Relaxed structures from a DFT study of interstitial Al at the C core of the basal 90° Shockley partial in SiC (P63mc)

They can include metastable forms and reference structures, such as a clean host or a free molecule. Learned potentials proposed many of the starting structures, and made any amorphous part.

The defect in the dipole's cell (AlC448Si448, charge +3), relaxed in r2SCAN:
897
Lattice="19.5527 -20.1928 -1.5565 17.7566 20.1928 1.5522 0 0 12.3107" pbc="T T T"
C 8.891 -5.503 -0.065
C 17.579 -17.966 -0.015
Si 19.361 -17.34 -0.01
C 19.456 -15.45 -0.011
Si 15.936 -14.794 -0.012
Si 21.234 -14.817 -0.012
C 15.972 -12.905 -0.012
C 21.285 -12.921 -0.013
Si 14.206 -12.276 -0.013
Si 19.508 -12.285 -0.013
Si 24.849 -12.295 -0.019
C 14.206 -10.402 -0.014
C 19.522 -10.396 -0.012
C 24.866 -10.396 -0.014
Si 12.431 -9.794 -0.016
Si 17.742 -9.765 -0.012
Si 28.436 -9.751 -0.016
Si 23.082 -9.749 -0.012
C 12.414 -7.917 -0.021
C 17.722 -7.873 -0.011
C 23.077 -7.844 -0.01
C 28.443 -7.829 -0.009
Si 8.886 -7.362 -0.037
Si 14.176 -7.288 -0.014
Si 19.491 -7.24 -0.01
Si 24.858 -7.193 -0.009
Si 30.235 -7.201 -0.017
C 14.134 -5.408 -0.011
C 19.438 -5.351 -0.009
C 24.83 -5.285 -0.004
C 30.26 -5.287 -0.022
Si 10.652 -4.899 -0.023
Si 5.401 -4.835 -0.029
Si 15.882 -4.753 -0.008
Si 21.204 -4.705 -0.009
Si 32.079 -4.688 -0.013
Si 26.619 -4.615 0.031
C 10.657 -3.061 -0.012
C 5.477 -2.929 -0.031
C 15.78 -2.859 -0.001
C 21.088 -2.811 -0.012
C 32.162 -2.784 -0.018
Si 3.756 -2.282 -0.003
Si 14.004 -2.263 0
Si 19.271 -2.199 -0.006
Si 24.642 -2.115 0.011
Si 30.372 -2.106 -0.03
C 13.8 -0.37 0.025
C 19.058 -0.313 -0.003
C 36.005 -0.306 -0.008
C 26.564 -2.684 0.091
C 3.982 -0.372 0.052
Si 12.028 0.22 0.055
Si 27.169 0.538 0.37
Si 9.51 0.116 1.155
C 8.072 -3.019 1.362
Si 25.079 0.535 1.403
C 8.937 2.115 1.389
C 20.229 -17.983 1.533
Si 22.018 -17.355 1.544
C 22.121 -15.467 1.529
C 16.807 -15.433 1.526
Si 18.579 -14.806 1.526
Si 23.907 -14.834 1.53
C 13.327 -12.882 1.527
C 18.625 -12.913 1.526
C 23.956 -12.937 1.523
Si 16.855 -12.281 1.525
Si 22.173 -12.288 1.526
C 11.551 -10.41 1.525
C 16.862 -10.398 1.526
C 22.192 -10.394 1.527
C 27.541 -10.404 1.523
Si 9.775 -9.812 1.522
Si 15.086 -9.778 1.526
Si 20.407 -9.759 1.527
Si 25.76 -9.745 1.525
C 9.767 -7.942 1.509
C 15.065 -7.894 1.524
C 20.393 -7.862 1.529
C 25.763 -7.83 1.529
Si 11.534 -7.333 1.524
Si 16.827 -7.258 1.528
Si 22.167 -7.222 1.529
Si 27.549 -7.182 1.534
C 6.256 -5.453 1.512
C 11.513 -5.465 1.527
C 16.775 -5.372 1.531
C 22.12 -5.33 1.531
C 27.557 -5.267 1.546
Si 8.033 -4.892 1.455
Si 13.253 -4.798 1.528
Si 18.531 -4.727 1.531
Si 23.893 -4.674 1.533
Si 29.384 -4.653 1.532
C 2.877 -2.882 1.537
C 13.179 -2.903 1.54
C 18.416 -2.834 1.534
C 23.776 -2.781 1.535
C 29.454 -2.758 1.532
Si 6.357 -2.422 1.513
Si 11.418 -2.342 1.522
Si 16.619 -2.22 1.541
Si 21.941 -2.174 1.532
Si 33.111 -2.174 1.526
C 1.331 -0.321 1.549
C 21.694 -0.293 1.53
C 33.358 -0.281 1.499
Si 19.899 0.328 1.54
Si 35.152 0.335 1.522
Si 29.924 0.395 1.523
C 19.727 2.22 1.541
Si 5.097 2.849 1.548
Si 10.802 2.764 1.524
Si 16.167 2.823 1.546
Si 21.473 2.864 1.539
Si 31.856 2.894 1.542
C 5.249 4.706 1.535
C 10.682 4.654 1.534
C 16.071 4.712 1.542
C 21.398 4.749 1.544
C 31.922 4.78 1.542
Si 7.052 5.342 1.506
Si 12.487 5.322 1.54
Si 17.846 5.355 1.542
Si 28.427 5.457 1.547
C 7.078 7.238 1.527
C 12.445 7.226 1.541
C 17.8 7.25 1.542
C 23.12 7.282 1.546
C 28.427 7.323 1.541
Si 10.666 7.873 1.537
Si 16.018 7.871 1.542
Si 21.344 7.884 1.543
Si 26.652 7.913 1.546
C 10.66 9.779 1.541
C 16.008 9.764 1.543
C 21.329 9.764 1.541
C 26.645 9.777 1.537
Si 14.232 10.404 1.543
Si 19.558 10.391 1.542
Si 24.869 10.377 1.538
C 14.251 12.309 1.546
C 19.57 12.284 1.542
C 24.867 12.251 1.532
Si 16.038 12.927 1.545
Si 21.344 12.887 1.539
C 16.093 14.822 1.547
C 21.384 14.776 1.538
Si 17.884 15.442 1.546
Si 16.245 17.991 1.549
Si 27.66 -2.091 1.607
C 11.198 -0.437 1.593
C 16.397 -0.332 1.558
Si 3.11 0.295 1.569
Si 14.587 0.282 1.584
Al 7.196 1.268 1.601
C 3.338 2.187 1.552
C 14.386 2.176 1.551
C 30.084 2.288 1.557
C 24.912 2.386 1.551
Si 26.663 2.991 1.601
C 26.666 4.847 1.572
Si 23.15 5.402 1.55
C 17.999 17.343 1.551
C 28.156 -0.239 1.737
C 6.692 -0.564 1.786
C 8.294 -0.508 2.465
Si 8.82 -2.392 2.915
Si 8.885 -7.35 3.043
C 8.88 -5.478 3.017
Si 10.626 -4.846 3.049
Si 24.683 -2.118 3.044
C 24.411 -0.237 3
C 30.819 -0.249 3.013
Si 22.557 0.36 3.048
C 6.093 2.114 3.043
C 7.965 4.723 3.047
C 17.575 -17.965 3.064
Si 19.357 -17.339 3.07
C 19.453 -15.449 3.066
Si 15.947 -14.781 3.066
Si 21.233 -14.817 3.067
C 15.979 -12.897 3.066
C 21.283 -12.921 3.064
Si 14.208 -12.278 3.067
Si 19.507 -12.285 3.065
Si 24.851 -12.294 3.062
C 14.209 -10.404 3.065
C 19.522 -10.396 3.066
C 24.867 -10.394 3.064
Si 12.434 -9.798 3.063
Si 17.741 -9.767 3.066
Si 23.082 -9.749 3.066
Si 28.436 -9.75 3.066
C 12.421 -7.927 3.058
C 17.722 -7.875 3.067
C 23.077 -7.844 3.067
C 28.442 -7.828 3.074
Si 14.178 -7.289 3.062
Si 19.49 -7.241 3.068
Si 24.858 -7.195 3.068
Si 30.235 -7.201 3.075
C 14.137 -5.409 3.064
C 19.437 -5.353 3.07
C 24.832 -5.289 3.069
C 30.262 -5.288 3.083
Si 5.403 -4.837 3.064
Si 15.881 -4.75 3.07
Si 21.202 -4.707 3.07
Si 32.085 -4.696 3.073
Si 26.622 -4.618 3.075
C 5.489 -2.94 3.07
C 10.581 -2.936 3.054
C 15.775 -2.854 3.077
C 21.082 -2.816 3.07
C 32.181 -2.802 3.077
C 26.572 -2.688 3.078
Si 3.759 -2.284 3.08
Si 13.992 -2.254 3.087
Si 19.269 -2.2 3.074
Si 30.41 -2.111 3.069
C 3.927 -0.371 3.113
C 13.707 -0.367 3.142
C 19.049 -0.316 3.072
C 35.996 -0.304 3.074
Si 0.485 0.318 3.095
Si 17.256 0.31 3.086
Si 32.559 0.361 3.051
C 11.662 2.115 3.091
C 17.073 2.203 3.082
C 22.356 2.246 3.081
C 32.711 2.255 3.075
C 27.527 2.377 3.147
Si 13.475 2.787 3.091
Si 18.832 2.843 3.078
Si 8.025 2.906 3.136
Si 24.073 2.929 3.1
Si 34.481 2.872 3.075
Si 29.276 2.999 3.092
C 13.381 4.681 3.082
C 18.743 4.73 3.08
C 24.032 4.801 3.1
C 29.301 4.851 3.081
Si 9.798 5.324 3.076
Si 15.169 5.338 3.082
Si 20.505 5.372 3.082
Si 25.784 5.443 3.106
Si 31.069 5.436 3.08
C 9.767 7.226 3.077
C 15.124 7.239 3.082
C 20.464 7.262 3.081
C 25.771 7.312 3.089
Si 7.983 7.882 3.073
Si 13.341 7.866 3.083
Si 18.687 7.876 3.081
Si 23.996 7.9 3.084
Si 29.311 7.917 3.081
C 13.333 9.768 3.082
C 18.673 9.764 3.081
C 23.984 9.77 3.078
Si 11.558 10.427 3.082
Si 16.9 10.397 3.082
Si 22.212 10.384 3.079
C 11.569 12.346 3.085
C 16.917 12.295 3.083
C 22.217 12.27 3.078
Si 18.696 12.91 3.082
Si 23.991 12.858 3.071
Si 13.367 12.953 3.083
C 18.748 14.803 3.084
C 13.411 14.851 3.084
Si 20.528 15.408 3.081
Si 15.217 15.465 3.085
C 15.326 17.364 3.087
Si 18.893 17.968 3.092
Si 5.673 0.143 3.246
Si 11.848 0.212 3.202
Si 27.874 0.565 3.442
Si 8.346 0.221 4.331
C 8.06 -3.007 4.496
Si 29.968 0.541 4.471
C 8.823 2.093 4.543
C 20.233 -17.981 4.604
Si 22.029 -17.355 4.613
C 22.121 -15.467 4.602
C 16.805 -15.435 4.605
Si 18.579 -14.807 4.606
Si 23.911 -14.843 4.601
C 13.324 -12.889 4.605
C 18.624 -12.914 4.605
C 23.956 -12.94 4.596
Si 16.855 -12.28 4.606
Si 22.175 -12.29 4.602
C 11.551 -10.41 4.602
C 16.862 -10.398 4.606
C 22.192 -10.395 4.604
C 27.541 -10.403 4.602
Si 9.775 -9.813 4.597
Si 15.086 -9.776 4.604
Si 20.408 -9.759 4.605
Si 25.76 -9.745 4.604
C 9.768 -7.945 4.581
C 15.065 -7.892 4.603
C 20.394 -7.861 4.606
C 25.761 -7.828 4.608
Si 11.533 -7.329 4.588
Si 16.827 -7.258 4.605
Si 22.17 -7.22 4.607
Si 27.544 -7.172 4.613
C 6.258 -5.463 4.594
C 11.51 -5.459 4.581
C 16.774 -5.372 4.608
C 22.127 -5.325 4.608
C 27.535 -5.243 4.625
Si 8.024 -4.883 4.556
Si 13.256 -4.804 4.603
Si 18.53 -4.727 4.609
Si 23.904 -4.667 4.606
Si 29.338 -4.601 4.608
C 2.883 -2.874 4.622
C 13.186 -2.919 4.612
C 18.414 -2.834 4.612
C 23.81 -2.766 4.598
C 29.337 -2.63 4.604
Si 11.427 -2.371 4.63
Si 6.373 -2.335 4.619
Si 16.62 -2.22 4.617
Si 21.953 -2.172 4.602
Si 33.122 -2.175 4.607
C 1.347 -0.322 4.642
C 16.41 -0.332 4.624
C 21.695 -0.293 4.579
C 33.358 -0.283 4.605
Si 14.61 0.285 4.643
Si 19.897 0.327 4.601
Si 35.15 0.337 4.616
Si 25.119 0.387 4.599
C 3.376 2.181 4.628
C 14.401 2.179 4.624
C 19.722 2.219 4.616
C 24.959 2.285 4.632
C 30.142 2.391 4.62
Si 10.73 2.704 4.621
Si 16.173 2.826 4.621
Si 21.467 2.864 4.616
Si 31.89 2.937 4.616
C 10.665 4.629 4.616
C 5.265 4.68 4.61
C 16.076 4.714 4.62
C 21.395 4.75 4.62
C 26.664 4.834 4.648
C 31.942 4.809 4.617
Si 7.056 5.342 4.622
Si 12.473 5.308 4.622
Si 17.848 5.357 4.62
Si 23.143 5.415 4.626
Si 28.426 5.446 4.63
C 7.08 7.241 4.612
C 12.44 7.22 4.62
C 17.801 7.251 4.62
C 23.116 7.29 4.623
C 28.427 7.316 4.622
Si 10.664 7.872 4.621
Si 16.02 7.872 4.62
Si 21.342 7.887 4.62
Si 26.653 7.911 4.625
C 10.66 9.779 4.62
C 16.008 9.765 4.62
C 21.328 9.766 4.618
C 26.645 9.775 4.614
Si 14.233 10.407 4.621
Si 19.558 10.392 4.62
Si 24.87 10.379 4.615
C 14.251 12.312 4.622
C 19.57 12.284 4.62
C 24.868 12.256 4.609
Si 16.039 12.928 4.622
Si 21.344 12.887 4.618
C 16.093 14.823 4.624
C 21.385 14.776 4.619
Si 17.884 15.444 4.625
C 17.998 17.346 4.631
Si 16.243 17.991 4.628
Si 27.378 -2.063 4.673
C 6.602 -0.418 4.708
Si 3.144 0.29 4.683
Si 5.191 2.788 4.66
Si 26.669 2.973 4.675
C 11.03 -0.534 4.838
C 26.894 -0.232 4.798
C 9.492 -0.555 5.518
Si 8.982 -2.396 5.976
C 17.581 -17.966 6.139
Si 19.364 -17.34 6.144
C 19.456 -15.45 6.144
Si 15.937 -14.794 6.143
Si 21.237 -14.819 6.143
C 15.972 -12.905 6.143
C 21.285 -12.922 6.142
Si 14.206 -12.276 6.142
Si 19.509 -12.285 6.143
Si 24.853 -12.301 6.137
C 14.206 -10.402 6.142
C 19.522 -10.396 6.143
C 24.866 -10.398 6.141
Si 12.431 -9.794 6.14
Si 17.743 -9.765 6.143
Si 23.083 -9.751 6.143
Si 28.437 -9.75 6.141
C 12.414 -7.917 6.135
C 17.723 -7.873 6.144
C 23.077 -7.845 6.145
C 28.443 -7.828 6.147
Si 8.886 -7.362 6.118
Si 14.175 -7.287 6.142
Si 19.491 -7.24 6.145
Si 24.858 -7.193 6.147
Si 30.235 -7.2 6.138
C 8.892 -5.505 6.09
C 14.133 -5.407 6.145
C 19.438 -5.351 6.147
C 30.26 -5.287 6.134
Si 10.65 -4.895 6.135
Si 5.403 -4.83 6.134
Si 15.88 -4.751 6.148
Si 21.204 -4.705 6.146
Si 32.079 -4.688 6.143
C 10.655 -3.057 6.145
C 5.485 -2.935 6.136
C 21.088 -2.811 6.144
C 32.162 -2.784 6.137
Si 19.271 -2.199 6.149
Si 30.372 -2.106 6.125
C 24.234 -0.261 6.103
C 36.006 -0.305 6.148
C 30.641 -0.216 6.078
Si 22.492 0.35 6.129
Si 32.491 0.371 6.123
Si 7.959 2.743 6.128
C 7.962 4.654 6.133
C 24.83 -5.285 6.152
Si 26.618 -4.615 6.186
C 15.777 -2.858 6.155
C 26.564 -2.683 6.246
Si 3.78 -2.253 6.164
Si 13.999 -2.259 6.159
Si 24.642 -2.115 6.167
C 4.053 -0.352 6.223
C 13.79 -0.367 6.183
C 19.059 -0.313 6.152
Si 12.007 0.227 6.229
Si 0.482 0.32 6.168
Si 17.25 0.31 6.166
C 6.108 2.133 6.186
C 11.701 2.123 6.151
C 17.071 2.203 6.162
C 22.347 2.246 6.151
C 32.699 2.256 6.154
C 27.516 2.354 6.226
Si 13.486 2.8 6.158
Si 18.832 2.84 6.158
Si 24.067 2.933 6.154
Si 29.268 2.947 6.174
Si 34.477 2.869 6.157
C 13.389 4.69 6.158
C 18.744 4.728 6.159
C 24.029 4.803 6.158
C 29.294 4.82 6.167
Si 9.771 5.301 6.153
Si 15.172 5.342 6.158
Si 20.506 5.371 6.16
Si 25.784 5.441 6.18
Si 31.063 5.425 6.158
C 9.762 7.218 6.153
C 15.127 7.241 6.158
C 20.465 7.261 6.159
C 25.771 7.31 6.166
Si 7.984 7.883 6.154
Si 13.343 7.866 6.158
Si 18.687 7.876 6.159
Si 23.996 7.899 6.161
Si 29.311 7.918 6.158
C 13.336 9.767 6.158
C 18.673 9.764 6.159
C 23.985 9.77 6.155
Si 11.56 10.422 6.16
Si 16.9 10.397 6.16
Si 22.212 10.384 6.157
C 11.575 12.334 6.163
C 16.917 12.296 6.161
C 22.217 12.268 6.155
Si 18.697 12.911 6.16
Si 23.991 12.855 6.151
Si 13.369 12.95 6.163
C 13.416 14.848 6.166
C 18.749 14.805 6.162
Si 20.53 15.415 6.163
Si 15.22 15.464 6.164
C 15.332 17.363 6.167
Si 18.899 17.97 6.174
Si 5.923 0.234 6.297
Si 27.169 0.538 6.525
Si 9.42 0.205 7.364
C 8.071 -3.031 7.515
Si 8.03 -4.889 7.61
Si 25.079 0.535 7.559
C 8.976 2.098 7.576
C 20.233 -17.983 7.687
Si 22.03 -17.358 7.684
C 22.121 -15.468 7.684
C 16.807 -15.433 7.681
Si 18.58 -14.806 7.681
Si 23.912 -14.846 7.674
C 13.327 -12.883 7.682
C 18.625 -12.913 7.681
C 23.956 -12.942 7.679
Si 16.855 -12.281 7.681
Si 22.175 -12.29 7.68
C 11.551 -10.411 7.68
C 16.862 -10.398 7.681
C 22.193 -10.395 7.682
C 27.542 -10.404 7.678
Si 9.775 -9.812 7.677
Si 15.086 -9.778 7.681
Si 20.407 -9.76 7.682
Si 25.761 -9.747 7.68
C 9.767 -7.943 7.664
C 15.065 -7.894 7.679
C 20.393 -7.863 7.684
C 25.763 -7.831 7.684
Si 11.533 -7.331 7.679
Si 16.827 -7.258 7.683
Si 22.168 -7.223 7.684
Si 27.549 -7.182 7.69
C 6.257 -5.461 7.667
C 11.512 -5.465 7.682
C 16.775 -5.372 7.686
C 22.12 -5.331 7.686
C 27.557 -5.267 7.702
Si 13.248 -4.793 7.683
Si 18.531 -4.727 7.686
Si 23.893 -4.674 7.688
Si 29.383 -4.653 7.687
C 2.882 -2.877 7.691
C 13.171 -2.897 7.696
C 18.416 -2.834 7.689
C 23.776 -2.781 7.69
C 29.454 -2.758 7.687
Si 6.37 -2.375 7.676
Si 11.406 -2.318 7.681
Si 16.618 -2.219 7.696
Si 21.941 -2.174 7.687
Si 33.111 -2.174 7.681
C 11.159 -0.421 7.747
C 1.339 -0.321 7.702
C 16.396 -0.332 7.713
C 21.694 -0.293 7.685
C 33.357 -0.281 7.654
Si 3.135 0.297 7.716
Si 14.585 0.283 7.737
Si 19.899 0.328 7.695
Si 35.151 0.336 7.676
Si 29.924 0.395 7.678
C 3.355 2.19 7.704
C 14.39 2.177 7.706
C 19.727 2.22 7.697
C 30.084 2.288 7.712
C 24.912 2.387 7.706
Si 5.172 2.803 7.701
Si 10.769 2.767 7.675
Si 16.167 2.823 7.701
Si 21.473 2.864 7.695
Si 31.856 2.894 7.698
C 5.252 4.696 7.692
C 10.694 4.664 7.689
C 16.073 4.712 7.698
C 21.398 4.749 7.7
C 26.666 4.847 7.728
C 31.922 4.78 7.697
Si 7.056 5.325 7.669
Si 12.482 5.324 7.696
Si 17.846 5.355 7.698
Si 23.15 5.402 7.705
Si 28.427 5.457 7.702
C 7.08 7.235 7.684
C 12.447 7.229 7.697
C 17.8 7.25 7.698
C 23.12 7.282 7.701
C 28.427 7.322 7.696
Si 10.663 7.865 7.695
Si 16.019 7.871 7.698
Si 21.344 7.884 7.698
Si 26.652 7.912 7.702
C 10.66 9.776 7.698
C 16.008 9.764 7.698
C 21.329 9.764 7.696
C 26.645 9.777 7.692
Si 14.233 10.405 7.699
Si 19.559 10.391 7.697
Si 24.869 10.377 7.693
C 24.868 12.249 7.687
C 14.251 12.309 7.701
C 19.571 12.284 7.698
Si 16.039 12.927 7.701
Si 21.345 12.887 7.695
C 16.093 14.822 7.702
C 21.387 14.775 7.696
Si 17.884 15.443 7.703
C 17.999 17.342 7.708
Si 16.247 17.991 7.706
Si 27.66 -2.091 7.762
Si 26.663 2.991 7.756
C 6.748 -0.531 7.907
C 28.156 -0.239 7.892
C 8.275 -0.528 8.622
Si 8.815 -2.371 9.054
Si 7.948 2.732 9.11
C 17.575 -17.966 9.219
Si 19.357 -17.339 9.22
C 19.453 -15.449 9.221
Si 15.947 -14.781 9.221
Si 21.232 -14.817 9.219
C 15.979 -12.898 9.221
C 21.283 -12.921 9.219
Si 14.208 -12.278 9.222
Si 19.507 -12.285 9.22
Si 24.852 -12.298 9.212
C 14.209 -10.405 9.22
C 19.522 -10.396 9.221
C 24.867 -10.396 9.219
Si 12.434 -9.798 9.218
Si 17.741 -9.767 9.221
Si 23.082 -9.751 9.22
Si 28.436 -9.751 9.219
C 12.42 -7.927 9.213
C 17.722 -7.875 9.222
C 23.077 -7.845 9.223
C 28.443 -7.828 9.229
Si 8.885 -7.35 9.198
Si 14.177 -7.288 9.217
Si 19.49 -7.241 9.223
Si 24.858 -7.195 9.223
Si 30.235 -7.201 9.23
C 8.88 -5.482 9.171
C 14.136 -5.408 9.218
C 19.437 -5.353 9.225
C 24.832 -5.289 9.224
C 30.262 -5.288 9.239
Si 5.403 -4.837 9.212
Si 10.623 -4.841 9.202
Si 15.88 -4.75 9.224
Si 21.202 -4.707 9.225
Si 32.085 -4.696 9.228
Si 26.622 -4.618 9.23
C 5.487 -2.952 9.216
C 10.577 -2.938 9.209
C 15.775 -2.854 9.232
C 21.082 -2.816 9.225
C 32.181 -2.802 9.232
C 26.572 -2.688 9.233
Si 3.772 -2.265 9.226
Si 13.991 -2.253 9.238
Si 19.269 -2.2 9.228
Si 24.683 -2.118 9.199
Si 30.409 -2.111 9.224
C 19.049 -0.316 9.227
C 35.994 -0.304 9.226
C 24.411 -0.237 9.156
C 30.819 -0.249 9.169
Si 0.483 0.319 9.239
Si 17.256 0.31 9.24
Si 22.557 0.36 9.204
Si 32.559 0.361 9.206
C 6.074 2.122 9.225
C 11.674 2.12 9.24
C 17.074 2.203 9.238
C 22.356 2.246 9.236
C 32.711 2.255 9.23
Si 13.473 2.787 9.243
Si 18.832 2.843 9.234
Si 34.481 2.872 9.229
Si 29.276 2.999 9.247
C 7.957 4.646 9.182
C 13.383 4.682 9.236
C 18.744 4.73 9.236
C 29.301 4.851 9.237
Si 9.769 5.293 9.219
Si 15.169 5.339 9.237
Si 20.505 5.372 9.237
Si 31.069 5.436 9.236
C 9.76 7.213 9.232
C 15.125 7.239 9.237
C 20.465 7.261 9.237
C 25.771 7.311 9.245
Si 7.983 7.879 9.223
Si 13.341 7.867 9.236
Si 18.687 7.876 9.236
Si 23.996 7.9 9.24
Si 29.311 7.916 9.236
C 13.334 9.769 9.238
C 18.673 9.763 9.236
C 23.985 9.769 9.233
Si 11.557 10.426 9.236
Si 16.9 10.397 9.237
Si 22.212 10.383 9.234
C 11.569 12.345 9.24
C 16.918 12.296 9.238
C 22.217 12.267 9.233
Si 18.697 12.911 9.237
Si 23.991 12.856 9.226
Si 13.366 12.953 9.239
C 18.75 14.804 9.239
C 13.41 14.851 9.239
Si 20.531 15.415 9.236
Si 15.217 15.465 9.24
C 15.325 17.364 9.241
Si 18.9 17.972 9.246
C 3.964 -0.358 9.257
C 13.706 -0.367 9.294
Si 5.749 0.23 9.269
Si 11.842 0.218 9.335
C 27.527 2.377 9.303
Si 24.073 2.929 9.256
C 24.032 4.801 9.255
Si 25.784 5.443 9.261
Si 27.874 0.565 9.598
Si 8.342 0.208 10.431
C 8.057 -3.012 10.645
Si 29.968 0.541 10.627
C 8.812 2.084 10.634
Si 23.905 -14.833 10.745
C 9.767 -7.945 10.737
Si 11.533 -7.33 10.742
C 6.256 -5.465 10.747
C 11.511 -5.46 10.735
Si 8.023 -4.885 10.706
Si 6.369 -2.341 10.74
C 21.695 -0.293 10.734
Si 10.72 2.699 10.744
Si 7.059 5.326 10.725
C 20.228 -17.982 10.76
Si 22.015 -17.353 10.757
C 22.119 -15.466 10.758
C 16.805 -15.435 10.76
Si 18.578 -14.807 10.761
C 13.324 -12.889 10.761
C 18.624 -12.914 10.76
C 23.955 -12.936 10.752
Si 16.855 -12.28 10.761
Si 22.173 -12.288 10.757
C 11.551 -10.41 10.757
C 16.862 -10.398 10.761
C 22.192 -10.394 10.759
C 27.54 -10.406 10.755
Si 9.775 -9.813 10.752
Si 15.086 -9.777 10.759
Si 20.407 -9.758 10.76
Si 25.76 -9.745 10.758
C 15.065 -7.892 10.758
C 20.394 -7.86 10.761
C 25.761 -7.829 10.763
Si 16.827 -7.258 10.76
Si 22.17 -7.22 10.762
Si 27.544 -7.173 10.768
C 16.774 -5.372 10.763
C 22.127 -5.325 10.763
C 27.535 -5.243 10.78
Si 13.256 -4.806 10.756
Si 18.53 -4.727 10.764
Si 23.904 -4.667 10.761
Si 29.338 -4.602 10.764
C 2.878 -2.877 10.765
C 13.188 -2.921 10.767
C 18.415 -2.835 10.767
C 23.81 -2.766 10.754
C 29.337 -2.63 10.76
Si 11.428 -2.376 10.775
Si 16.62 -2.22 10.77
Si 21.953 -2.172 10.757
Si 33.122 -2.175 10.762
Si 27.378 -2.063 10.828
C 6.588 -0.431 10.804
C 1.339 -0.323 10.787
C 16.411 -0.332 10.778
C 33.358 -0.283 10.76
Si 3.129 0.291 10.786
Si 14.613 0.285 10.791
Si 19.897 0.327 10.756
Si 35.15 0.336 10.769
Si 25.119 0.387 10.755
C 3.371 2.18 10.793
C 14.401 2.178 10.78
C 19.722 2.219 10.772
C 24.959 2.285 10.787
C 30.142 2.391 10.776
Si 5.185 2.79 10.753
Si 16.173 2.826 10.777
Si 21.467 2.864 10.772
Si 31.89 2.937 10.771
Si 26.669 2.972 10.83
C 10.661 4.623 10.766
C 5.263 4.679 10.779
C 16.075 4.713 10.775
C 21.395 4.75 10.776
C 26.664 4.834 10.803
C 31.942 4.809 10.773
Si 12.469 5.305 10.77
Si 17.848 5.356 10.775
Si 23.143 5.415 10.781
Si 28.427 5.446 10.785
C 7.08 7.232 10.758
C 12.439 7.218 10.773
C 17.801 7.251 10.775
C 23.116 7.29 10.778
C 28.427 7.316 10.777
Si 10.662 7.867 10.767
Si 16.02 7.871 10.775
Si 21.342 7.887 10.776
Si 26.653 7.911 10.78
C 10.66 9.776 10.774
C 16.008 9.765 10.776
C 21.328 9.765 10.774
C 26.645 9.774 10.769
Si 14.233 10.406 10.776
Si 19.557 10.391 10.775
Si 24.87 10.378 10.77
C 14.251 12.311 10.777
C 19.57 12.283 10.775
C 24.868 12.253 10.765
Si 16.039 12.928 10.777
Si 21.344 12.886 10.772
C 16.092 14.823 10.778
C 21.385 14.772 10.772
Si 17.883 15.444 10.778
C 17.997 17.345 10.782
Si 16.242 17.991 10.781
C 11.037 -0.539 10.986
C 26.894 -0.232 10.954
C 9.499 -0.56 11.648
Si 8.981 -2.413 12.114
Si 8.024 2.833 12.135
C 30.642 -0.216 12.233
C 24.234 -0.262 12.258
Si 5.753 0.155 12.266
Si 0.48 0.32 12.318
Si 17.251 0.31 12.321
Si 22.492 0.35 12.284
Si 32.491 0.371 12.278
C 11.687 2.114 12.301
C 17.071 2.202 12.318
C 22.347 2.246 12.307
C 32.699 2.256 12.309
Si 13.486 2.798 12.31
Si 18.833 2.84 12.314
Si 24.067 2.933 12.309
Si 29.268 2.947 12.33
Si 34.476 2.868 12.312
C 7.96 4.683 12.273
C 13.385 4.687 12.312
C 18.743 4.728 12.314
C 24.029 4.803 12.313
C 29.294 4.82 12.323
Si 9.784 5.311 12.295
Si 15.172 5.341 12.312
Si 20.506 5.371 12.315
Si 25.784 5.441 12.335
Si 31.063 5.425 12.314
C 9.764 7.219 12.309
C 15.126 7.24 12.313
C 20.465 7.261 12.315
C 25.771 7.31 12.321
Si 7.982 7.88 12.3
Si 13.342 7.865 12.31
Si 18.687 7.876 12.314
Si 23.996 7.899 12.317
Si 29.311 7.918 12.313
C 13.335 9.765 12.313
C 18.672 9.763 12.314
C 23.985 9.769 12.311
Si 11.56 10.422 12.313
Si 16.9 10.397 12.315
Si 22.212 10.383 12.312
C 11.575 12.334 12.317
C 16.917 12.296 12.316
C 22.217 12.267 12.31
Si 18.696 12.91 12.314
Si 23.991 12.853 12.304
Si 13.369 12.95 12.318
C 13.416 14.848 12.321
C 18.748 14.804 12.316
Si 20.528 15.412 12.31
Si 15.22 15.464 12.319
C 15.332 17.363 12.322
Si 18.895 17.968 12.322
C 6.113 2.091 12.38
C 27.516 2.354 12.381
